Calculations on monoclinic BaSiP2O8 in C2/m, #12 (uniaxially strained by -1% along [010]) with HSE06 yield a calculated energy band gap of 7.3 eV.